Computed values

HSE06 + spin-orbit coupling gives HgCd2S3 (space group Cmc2_1) an intrinsic electron or hole concentration at 900 K of 1.6e+15 cm^-3.

HSE06 + spin-orbit coupling gives Hf2ZrNiPd3As4 (space group Pm) an intrinsic electron or hole concentration at 300 K of 2.2e+20 cm^-3, an intrinsic electron or hole concentration at 600 K of 2.6e+20 cm^-3 and an intrinsic electron or hole concentration at 900 K of 3.2e+20 cm^-3.

HSE06 + spin-orbit coupling predicts that RhIn3 (space group P42/mnm) has an intrinsic electron or hole concentration at 300 K of 7.3e+20 cm^-3, an intrinsic electron or hole concentration at 600 K of 7.6e+20 cm^-3 and an intrinsic electron or hole concentration at 900 K of 8.2e+20 cm^-3.

HSE06 + spin-orbit coupling gives SiAs4Te7 (space group P-3m1) an intrinsic electron or hole concentration at 300 K of 4.4e+17 cm^-3, an intrinsic electron or hole concentration at 600 K of 1.1e+19 cm^-3 and an intrinsic electron or hole concentration at 900 K of 4.7e+19 cm^-3.

HSE06 + spin-orbit coupling predicts that Cs2PtI6 (space group Fm-3m) has an intrinsic electron or hole concentration at 600 K of 5.6e+15 cm^-3 and an intrinsic electron or hole concentration at 900 K of 3.3e+17 cm^-3.

HSE06 gives LaNb7O12 (space group P2_1/c) an intrinsic electron or hole concentration at 600 K of 3.1e+15 cm^-3 and an intrinsic electron or hole concentration at 900 K of 3.1e+17 cm^-3.

r2SCAN + spin-orbit coupling predicts that SnP2Se3S3 (space group R3) (remark: The undoped crystal's own electrons and holes change the coefficient by 10 μV/K or more up to 10¹⁸ per cm³ at 900 K, and the second set's often at heavier doping and lower temperature too. Those values hang on the gap, and on giving electrons and holes the same relaxation time. r2SCAN usually makes a gap too narrow. HSE06 gives these bands a gap of 1.51 eV) has an intrinsic electron or hole concentration at 600 K of 5.2e+15 cm^-3 and an intrinsic electron or hole concentration at 900 K of 3.9e+17 cm^-3.

r2SCAN + spin-orbit coupling gives C10H8AgN3O2 (space group P2/c) (remark: The undoped crystal's own electrons and holes change the coefficient by 10 μV/K or more up to 10¹⁹ per cm³ at 900 K, and the second set's often at heavier doping and lower temperature too. Those values hang on the gap, and on giving electrons and holes the same relaxation time. r2SCAN usually makes a gap too narrow. HSE06 gives these bands a gap of 2.16 eV) an intrinsic electron or hole concentration at 600 K of 2.6e+16 cm^-3 and an intrinsic electron or hole concentration at 900 K of 1.3e+18 cm^-3.

HSE06 + spin-orbit coupling gives Ba5As2OS (space group Cmc21) an intrinsic electron or hole concentration at 600 K of 6.1e+14 cm^-3 and an intrinsic electron or hole concentration at 900 K of 4.8e+16 cm^-3.

r2SCAN + spin-orbit coupling predicts that cobalt phosphosulfide (space group Pbca) (remark: The undoped crystal's own electrons and holes change the coefficient by 10 μV/K or more up to 10¹⁸ per cm³ at 900 K, and the second set's often at heavier doping and lower temperature too. Those values hang on the gap, and on giving electrons and holes the same relaxation time. r2SCAN usually makes a gap too narrow. HSE06 gives these bands a gap of 1.88 eV) has an intrinsic electron or hole concentration at 600 K of 1.8e+15 cm^-3 and an intrinsic electron or hole concentration at 900 K of 2.3e+17 cm^-3.

r2SCAN + spin-orbit coupling gives ThAu2Si2 (space group I4/mmm) (remark: The undoped crystal's own electrons and holes change the coefficient by 10 μV/K or more up to 10²¹ per cm³ at 300 K, up to 10²¹ at 600 K and up to 10²¹ at 900 K, and the second set's often at heavier doping and lower temperature too. Those values, of which some even have their sign reversed, hang on the overlap, and on giving electrons and holes the same relaxation time. r2SCAN can close a real gap) an intrinsic electron or hole concentration at 300 K of 2.4e+21 cm^-3, an intrinsic electron or hole concentration at 600 K of 2.5e+21 cm^-3 and an intrinsic electron or hole concentration at 900 K of 2.5e+21 cm^-3.

r2SCAN + spin-orbit coupling gives Be2SnGeP4 (space group I-4) an intrinsic electron or hole concentration at 600 K of 7.4e+14 cm^-3 and an intrinsic electron or hole concentration at 900 K of 6.6e+16 cm^-3.

HSE06 + spin-orbit coupling predicts that Cu2ZnSiTeSe3 (space group Cm) has an intrinsic electron or hole concentration at 900 K of 1.2e+16 cm^-3.

r2SCAN + spin-orbit coupling predicts that CaPtP (space group Pmc2_1) (remark: The undoped crystal's own electrons and holes change the coefficient by 10 μV/K or more up to 10²⁰ per cm³ at 300 K, up to 10²⁰ at 600 K and up to 10²¹ at 900 K, and the second set's often at heavier doping and lower temperature too. Those values, of which some even have their sign reversed, hang on the overlap, and on giving electrons and holes the same relaxation time. r2SCAN can close a real gap. HSE06 gives these bands no gap) has an intrinsic electron or hole concentration at 300 K of 1.1e+20 cm^-3, an intrinsic electron or hole concentration at 600 K of 1.6e+20 cm^-3 and an intrinsic electron or hole concentration at 900 K of 2.3e+20 cm^-3.

r2SCAN + spin-orbit coupling predicts that copper zinc silicon selenide (space group I-4) (remark: The undoped crystal's own electrons and holes change the coefficient by 10 μV/K or more up to 10¹⁸ per cm³ at 900 K, and the second set's often at heavier doping and lower temperature too. Those values hang on the gap, and on giving electrons and holes the same relaxation time. r2SCAN usually makes a gap too narrow. HSE06 gives these bands a gap of 1.87 eV) has an intrinsic electron or hole concentration at 600 K of 6.2e+14 cm^-3 and an intrinsic electron or hole concentration at 900 K of 5.1e+16 cm^-3.

HSE06 + spin-orbit coupling gives MgCuP (space group Pnma) an intrinsic electron or hole concentration at 300 K of 1.1e+15 cm^-3, an intrinsic electron or hole concentration at 600 K of 3.5e+17 cm^-3 and an intrinsic electron or hole concentration at 900 K of 3.2e+18 cm^-3.

HSE06 + spin-orbit coupling gives LaBiOSe2 (space group P4/nmm) an intrinsic electron or hole concentration at 300 K of 6.7e+15 cm^-3, an intrinsic electron or hole concentration at 600 K of 1e+18 cm^-3 and an intrinsic electron or hole concentration at 900 K of 6.7e+18 cm^-3.

HSE06 + spin-orbit coupling predicts that Ge3Si13 (space group P1) has an intrinsic electron or hole concentration at 600 K of 2.1e+15 cm^-3 and an intrinsic electron or hole concentration at 900 K of 1.4e+17 cm^-3.

HSE06 + spin-orbit coupling gives ordered In0.875Al0.125As (space group F-43m) an intrinsic electron or hole concentration at 600 K of 1.4e+16 cm^-3 and an intrinsic electron or hole concentration at 900 K of 2.2e+17 cm^-3.

r2SCAN + spin-orbit coupling predicts that Sr3Te2S (space group P-3m1) has an intrinsic electron or hole concentration at 900 K of 9.4e+14 cm^-3.

r2SCAN + spin-orbit coupling gives Heusler Ru2NbAl (remark: The undoped crystal's own electrons and holes change the coefficient by 10 μV/K or more up to 10²⁰ per cm³ at 300 K, up to 10²⁰ at 600 K and up to 10²⁰ at 900 K, and the second set's often at heavier doping and lower temperature too. Those values hang on the overlap, and on giving electrons and holes the same relaxation time. HSE06 gives these bands a gap of 0.19 eV) an intrinsic electron or hole concentration at 300 K of 8.2e+19 cm^-3, an intrinsic electron or hole concentration at 600 K of 1.1e+20 cm^-3 and an intrinsic electron or hole concentration at 900 K of 1.6e+20 cm^-3.

r2SCAN + spin-orbit coupling gives ordered Bi2Se2.5S0.5 (space group C2/m) (remark: The undoped crystal's own electrons and holes change the coefficient by 10 μV/K or more up to 10²⁰ per cm³ at 300 K, up to 10²¹ at 600 K and up to 10²¹ at 900 K, and the second set's often at heavier doping and lower temperature too. Those values, of which some even have their sign reversed, hang on the overlap, and on giving electrons and holes the same relaxation time. r2SCAN can close a real gap. HSE06 gives these bands a gap of 0.07 eV) an intrinsic electron or hole concentration at 300 K of 2.9e+19 cm^-3, an intrinsic electron or hole concentration at 600 K of 7.8e+19 cm^-3 and an intrinsic electron or hole concentration at 900 K of 1.5e+20 cm^-3.

HSE06 + spin-orbit coupling predicts that Au7P10I (space group P-31m) has an intrinsic electron or hole concentration at 600 K of 2.8e+16 cm^-3 and an intrinsic electron or hole concentration at 900 K of 7.2e+17 cm^-3.

r2SCAN + spin-orbit coupling predicts that potassium triselenide (space group Cmc2_1) (remark: The undoped crystal's own electrons and holes change the coefficient by 10 μV/K or more up to 10¹⁹ per cm³ at 900 K, and the second set's often at heavier doping and lower temperature too. Those values, of which some even have their sign reversed, hang on the gap, and on giving electrons and holes the same relaxation time. r2SCAN usually makes a gap too narrow. HSE06 gives these bands a gap of 1.49 eV) has an intrinsic electron or hole concentration at 600 K of 2.3e+16 cm^-3 and an intrinsic electron or hole concentration at 900 K of 9.2e+17 cm^-3.